formula & space group & system & method & remark & result \\
\hline
PdTe2 & P-3m1 & (10-10) surface, 17.7 Å film & WC & - & DOS near EF (about ±0.2 eV) 0.436 states/eV per atom \\
LiGe & I41/amd & (001) surface, 17.1 Å film & DFT-PBE & - & DOS near EF (about ±0.2 eV) 0.203 states/eV per atom \\
rock-salt NbC & Fm-3m & - & PW91 & - & DOS near EF (about ±0.2 eV) 0.373 states/eV per atom; mean carrier speed at the Fermi energy 7.957 10⁵ m/s \\
As2Ni4Zr(001) surface & P42/mnm, tetragonal & 3.7 Å film & DFT-PBEsol & - & DOS near EF (about ±0.2 eV) 1.012 states/eV per atom \\
Zr2SiGe & Pmn21 & - & DFT-PBEsol & - & DOS near EF (about ±0.2 eV) 0.245 states/eV per atom \\
L11 CoPt(11-20) surface & R-3m, rhombohedral & 9.3 Å film & DFT-PBEsol & - & DOS near EF (about ±0.2 eV) 1.233 states/eV per atom; near-EF spin polarization -65.62 %; maximum spin magnetic moment on a single atom 2.011 μB \\
Cr & - & thin (001)-oriented layer, about 10 Å thick, with Mn for the outermost Cr & DFT-PBE & doubtful & DOS near EF (about ±0.2 eV) 0.608 states/eV per atom; near-EF spin polarization 2.06 %; maximum spin magnetic moment on a single atom 3.161 μB \\
MoNb & - & thin (010)-oriented layer, about 9 Å thick ({110} on the underlying cubic axes), with Ti for the outermost Mo & DFT-PBE & - & DOS near EF (about ±0.2 eV) 1.425 states/eV per atom \\
AlCoGaRu & P4mm, tetragonal & - & RPBE & - & DOS near EF (about ±0.2 eV) 0.596 states/eV per atom; mean carrier speed at the Fermi energy 3.576 10⁵ m/s \\
fcc Cu(001) surface & - & 7.1 Å film & DFT-PBEsol & - & DOS near EF (about ±0.2 eV) 0.363 states/eV per atom \\
AlMn2Zn & P4/mmm, tetragonal & - & revPBE & - & DOS near EF (about ±0.2 eV) 0.669 states/eV per atom; mean carrier speed at the Fermi energy 3.748 10⁵ m/s; near-EF spin polarization -49.23 %; maximum spin magnetic moment on a single atom 2.587 μB \\
hcp Au(0001) surface & P63/mmc, hexagonal & 21.9 Å film & DFT-r2SCAN & - & DOS near EF (about ±0.2 eV) 0.294 states/eV per atom \\
CoNi3Pd2(010) surface & Amm2, orthorhombic & 5.6 Å film & WC & - & DOS near EF (about ±0.2 eV) 1.500 states/eV per atom; near-EF spin polarization -79.29 %; maximum spin magnetic moment on a single atom 2.060 μB \\
Cr2S4Ti(001) surface & C2/m, monoclinic & 5.3 Å film & DFT-PBEsol & - & DOS near EF (about ±0.2 eV) 0.757 states/eV per atom; near-EF spin polarization 23.25 %; maximum spin magnetic moment on a single atom 1.346 μB \\
W3Mo2 & - & (100) film, about 13 Å thick ({211} on the underlying cubic axes), with Ru for the outermost W & WC & - & DOS near EF (about ±0.2 eV) 0.915 states/eV per atom \\
Cu3InO2 & R-3m, rhombohedral & - & DFT-PBEsol & - & DOS near EF (about ±0.2 eV) 0.089 states/eV per atom \\